formula, space group, system, functional, remark, isotropic ⁹¹Zr hyperfine coupling a [MHz]
monoclinic ZrO2, P21/c, "C on O's site next to Cl on O's site, charge 0, spin 1/2, on the O site with 4 Zr at a mean 2.21 Å and the O site with 3 Zr at a mean 2.09 Å, about C1 symmetry, nucleus: Zr with 6 O at 2.07 to 2.36 Å and 1 C at 2.21 Å, 2.21 Å from the atom with the most spin", HSE06, this charge is never the stable one; the isotropic part is numerically unsure by about 3 MHz; the isotropic part lacks core polarization, -111
ordered Hf0.5Zr0.5O2, No. 7, "F–Mg defect pair (F(O)–Mg(Hf)), polar orthorhombic phase, Hf and Zr in alternate (001) planes, charge 0, spin 1/2, on the O site with 1 Hf and 2 Zr at a mean 2.11 Å, about C1 symmetry, nucleus: Zr with 7 O at 2.01 to 2.27 Å, 2.27 Å from the atom with the most spin", DD-PBE0 on HSE06 geometries, this charge is never the stable one; the isotropic part is numerically unsure by about 3 MHz; the isotropic part lacks core polarization, 8.19
zircon-type ZrSiO4, -, "F–vacancy defect pair (F(O)–V(Zr)), charge 0, spin 1/2, about C1 symmetry, nucleus: Zr with 8 O at 1.98 to 2.41 Å, 2.41 Å from the atom with the most spin", DD-PBE0 on HSE06 geometries, this charge is never the stable one; the isotropic part is numerically unsure by about 3 MHz; the isotropic part lacks core polarization, 7.32
2H-AlN, -, "Y–Zr defect pair (Y(Al)–Zr(Al)), charge 0, spin 1/2, about Cs symmetry, nucleus: Zr with 5 N at 2.05 to 2.72 Å, part of the defect and with the most spin", DD-PBE0 on HSE06 geometries, "hardly checked against measurements for such a metal; much of the isotropic part may be the PAW potential's error; the isotropic part is numerically unsure by about 3 MHz; the orbital term is left out, and may be large; the isotropic part lacks core polarization", 69.8